Computed values

Bi$_{2}$PdO$_{4}$ (bismuth palladium oxide) (space group P4/ncc, #130), electron transport; r2SCAN + SOC (remark: The undoped crystal's own electrons and holes change the coefficient by 10 μV/K or more up to 10¹⁹ per cm³ at 300 K, up to 10²⁰ at 600 K and up to 10²⁰ at 900 K, and the second set's often at heavier doping and lower temperature too. Those values, of which some even have their sign reversed, hang on the gap, and on giving electrons and holes the same relaxation time. r2SCAN usually makes a gap too narrow. HSE06 gives these bands a gap of 1.43 eV); Seebeck coefficient α for a doping density of 1e+18/cm³ at 600 K: 8 μV/K
RbAs (rubidium arsenide) (space group P2$_{1}$2$_{1}$2$_{1}$, #19); r2SCAN+rVV10; square root of the per-axis mean-square displacement (MSD) of Rb at 0 K: 0.058 Å; square root of the per-axis mean-square displacement (MSD) of As at 0 K: 0.049 Å
intermetallic Y$_{2}$RhIrGa (space group Imm2, #44); DFT (r2SCAN); magnitude of C$_{Q}$(Ir): 682 MHz; frequency of the uppermost Ir NQR line: 382 MHz
Y5AuIn4 (space group P4/mmm), 197Au Mössbauer spectrum; DFT (r2SCAN); quadrupole splitting ΔE$_{Q}$ of Au: 0.84 mm/s; main component V$_{zz}$ of the EFG tensor at Au: 7.95 ×10²¹ V/m²; asymmetry parameter η of the Au EFG tensor: 0.00
BaGeTeO6 (space group P-6c2), Te on Ge's site; r2SCAN with HSE06 band edges (remark: further charges may be stable); E$_{ZPL}$ (hole capture, initial charge 0): 3.02 eV
Sr2CaBiO6 (space group C2/m); hybrid DFT (HSE06); magnitude of the largest O magnetic moment within atomic spheres: 0.54 μ_B
amorphous Al$_{0.74}$La$_{0.19}$Si$_{0.07}$O$_{1.535}$; r2SCAN+U with HSE06's shift (remark: a learned potential made the glass); calculated E$_{Tauc}$: 6.046 eV; refractive index (633 nm): 1.752
MgCo$_{3}$FeO$_{8}$ (magnesium cobalt iron oxide) (space group C2/m, #12); hybrid DFT (HSE06); magnitude of the largest Fe magnetic moment within atomic spheres: 4.07 μ_B; magnitude of the largest Co magnetic moment within atomic spheres: 1.04 μ_B; magnitude of the largest O magnetic moment within atomic spheres: 0.12 μ_B
CuAg2Au (space group P4mm); DFT (r2SCAN); main component V$_{zz}$ of the EFG tensor at Au: 4.57 ×10²¹ V/m²; asymmetry parameter η of the Au EFG tensor: 0.00
Bi$_{4}$Ti$_{3}$O$_{12}$ (bismuth titanium oxide) (space group Pc, #7), Nb dopant on a Ti site (NbTi), site 2a at 0.83 0.25 0.49, in the growth that favours it most; r2SCAN with HSE06 band edges (remark: further charges may be stable); midgap formation energy: -0.34 eV
Ac$_{2}$TiVS$_{6}$ (actinium titanium vanadium sulfide) (space group P2$_{1}$/c, #14); r2SCAN + SOC; magnetocrystalline anisotropy energy: 0.015 meV per magnetic atom
intermetallic Zr$_{8}$FeRh$_{3}$ (space group C222, #21); r2SCAN + SOC; μ$_{orb}$ of Fe (spins ∥ b): 0.053 μ_B; m$_{orb}$(Fe) for M ∥ c: 0.049 μ_B
NaBr2Cl6 (space group C2/c); r2SCAN+rVV10; 4p orbital population per Br atom (occupied states): 4.7; Br 4p-band center vs. VBM (occupied states): -2.48 eV; 3p orbital population per Cl atom (occupied states): 5.2; Cl 3p-band center vs. VBM (occupied states): -2.27 eV
intermetallic Cu$_{3}$Au$_{2}$ (space group Immm, #71), gold-197 Mössbauer spectra; DFT (r2SCAN); quadrupole splitting ΔE$_{Q}$ of Au: -1.12 mm/s; main component V$_{zz}$ of the EFG tensor at Au: -9.38 ×10²¹ V/m²; asymmetry parameter η of the Au EFG tensor: 0.90
TiCrAs (space group P-62m); DFT (r2SCAN); Curie–Weiss temperature: 278 K
brookite TiO2 (space group Pbca), interstitial O; r2SCAN with HSE06 band edges (remark: further charges may be stable); ε(+3/+2) − E$_{v}$: 0.95 eV